H-terminated Ge(110), reaction GaCH3(g) + H* → GaH(CH3)* (insertion in a surface bond) at a surface Ge atom, in-plane supercell area 1.36 nm² / r2SCAN+rVV10 / Ga–Ge distance for the bond formed in the reaction, in the product 2.47 angstrom / Ga–H distance for the bond formed in the reaction, in the product 1.55 angstrom